{"compound": "Ir(100) with one Ir atom 3.8 Å below the surface replaced by As", "method": "r2SCAN+rVV10 on rescaled rev-vdW-DF2 geometries", "remark": "the same calculation in rev-vdW-DF2 missed its lab check on pure metals; the real surface reconstructs, unlike this one", "ΔE_sub (As from AsH₃(g) − 3/2 H₂(g), Ir to Ir(s)) [eV]": 0.99}
{"compound": "B substituting for one Ni atom at a depth of 0.7 Å in Si-terminated NiSi₂(111)", "method": "rev-vdW-DF2", "remark": "this method missed its lab check on pure metals", "formation energy of substitutional B on the Ni site relative to BH₃(g) − 3/2 H₂(g) and ferromagnetic Ni(s) [eV]": 1.63, "energy of segregation from the corresponding site 3.8 Å deep to this site (negative if favorable) [eV]": -0.47}
{"compound": "I in place of one N atom 4.8 Å below the N-terminated ε-TaN(10-11) surface", "method": "r2SCAN+rVV10 on rescaled rev-vdW-DF2 geometries", "remark": "the same calculation in rev-vdW-DF2 missed its lab check on pure metals", "substitution energy (I taken from gaseous HI minus ½ H2, N returned to gaseous NH3 minus 3/2 H2) [eV]": 11.13}
{"compound": "B in place of one Si atom 1.9 Å below the Co/Si-terminated CoSi2(110) surface", "method": "BEEF-vdW on rescaled rev-vdW-DF2 geometries", "remark": "the same calculation in rev-vdW-DF2 missed its lab check on pure metals", "ΔE_sub (B from BH₃(g) − 3/2 H₂(g), Si to Si(s)) [eV]": 0.20, "energy of segregation from the corresponding site 3.8 Å deep to this site (negative if favorable) [eV]": -0.22}
{"compound": "Al/Co-terminated (110) face of CoAl with one sulfur atom substituted at a top-layer aluminum site", "method": "rev-vdW-DF2", "remark": "this method missed its lab check on pure metals", "substitution energy of S for Al (S referenced to gas-phase H₂S minus H₂, Al to solid Al) [eV]": 0.10, "energy of segregation from the corresponding site 4.1 Å deep to this site (negative if favorable) [eV]": -2.07}
{"compound": "Ga in place of one Ru atom 4.2 Å below the Al/Ru-terminated RuAl(110) surface", "method": "RPBE on rescaled rev-vdW-DF2 geometries", "remark": "the same calculation in rev-vdW-DF2 missed its lab check on pure metals", "ΔE_sub (Ga from GaH₃(g) − 3/2 H₂(g), Ru to Ru(s)) [eV]": -0.56}
{"compound": "Zn_Si in TaSi₂(101̄2) (Si termination, depth 4.2 Å)", "method": "RPBE on rescaled rev-vdW-DF2 geometries", "remark": "the same calculation in rev-vdW-DF2 missed its lab check on pure metals", "formation energy of substitutional Zn on the Si site (referenced to the elemental solids) [eV]": 1.05}
{"compound": "Si in place of one Ni atom 5.0 Å below the Ni/Si-terminated NiSi(010) surface", "system": "axes b < a < c", "method": "RPBE on rescaled rev-vdW-DF2 geometries", "remark": "the same calculation in rev-vdW-DF2 missed its lab check on pure metals", "ΔE for host + Si(s) → host with Si replacing one Ni + Ni(s, ferromagnetic) [eV]": 2.47}
{"compound": "Mo substituting for one Pt atom at a depth of 1.0 Å in Si-terminated PtSi(011)", "system": "shortest axis b, longest axis c", "method": "BEEF-vdW on rescaled rev-vdW-DF2 geometries", "remark": "the same calculation in rev-vdW-DF2 missed its lab check on pure metals", "formation energy of substitutional Mo on the Pt site (referenced to the elemental solids) [eV]": 1.35, "energy of segregation from the corresponding site 4.0 Å deep to this site (negative if favorable) [eV]": 0.56}
{"compound": "tantalum replacing one molybdenum atom 2.4 Å beneath the silicon-terminated (101̄1) face of hexagonal MoSi₂", "method": "BEEF-vdW on rescaled rev-vdW-DF2 geometries", "remark": "the same calculation in rev-vdW-DF2 missed its lab check on pure metals", "formation energy of substitutional Ta on the Mo site (referenced to the elemental solids) [eV]": 0.32, "energy of segregation from the corresponding site 4.6 Å deep to this site (negative if favorable) [eV]": 0.20}
{"compound": "W in place of one Al atom 5.5 Å below the Al-terminated γ-TiAl(110) surface", "system": "indices of the four-atom cell", "method": "RPBE on rescaled rev-vdW-DF2 geometries", "remark": "the same calculation in rev-vdW-DF2 missed its lab check on pure metals", "formation energy of substitutional W on the Al site (referenced to the elemental solids) [eV]": 0.89}
{"compound": "stepped Mo(321) with one Mo atom at a depth of 4.0 Å replaced by Sn", "method": "r2SCAN+rVV10 on rescaled rev-vdW-DF2 geometries", "remark": "the same calculation in rev-vdW-DF2 missed its lab check on pure metals", "substitution energy referenced to solid α-Sn and solid Mo [eV]": 0.61}